DFT results

DFT-HSE06 gives FeAlGe [I4mm] (remark: doubtful: it includes the strain energy of another functional's geometry) a formation energy of 0.1 eV/atom.
DFT-PBEsol predicts that C8Mo3Si5 [P3m1] has a formation energy of 0.2 eV/atom.
PET-OMAD-S (machine-learned potential) gives Au6InSn [P-6m2] a formation energy of -0.1 eV/atom.
DFT (LDA) predicts that Br6CoPt [C2/m] (moments aligned ferromagnetically) (remark: doubtful: it includes the strain energy of another functional's geometry) has a formation energy of -0.5 eV/atom.